Q: What does DFT (r2SCAN) give for a Ga atom (with a share of the trapped electrons; neighbours O at 1.86, 1.86 and 1.88 Å; nearest metal Zn at 2.45 Å; 1.96 Å from the defect) at an O vacancy (charge 0; the missing O was bonded to 1 In, 1 Ga and 1 Zn; nearest metals Zn at 1.3 Å, Ga at 2.0 Å, In at 2.4 Å, Ga at 3.2 Å and Ga at 3.5 Å) in a-InGaZnO4 obtained at a quenching rate of 270 K ps⁻¹ (remark: such values missed their lab check; a learned potential made the glass; the sign means little, as η is near 1)?
A: The ⁷¹Ga quadrupolar coupling constant C_Q is 7.4 MHz and the asymmetry η_Q of the quadrupole coupling tensor is 0.97.